DFT results

Q: What does ωB97M-V//ωB97X-D3(BJ) give for gaseous Mn(CF3)(CO)4 (name: tetracarbonyl(trifluoromethyl)manganese)?
A: The Mn 3d share of the extra electron's orbital in the relaxed anion is 47 %, the C 2p share of the extra electron's orbital in the relaxed anion is 28 %, the O 2p share of the extra electron's orbital in the relaxed anion is 12 %, the C 2s share of the extra electron's orbital in the relaxed anion is 5 %, the share of the extra electron's orbital in the relaxed anion that lies outside the free atoms' occupied shells is 5 % and the root-mean-square radius of the extra electron's orbital in the relaxed anion is 1.7 Å.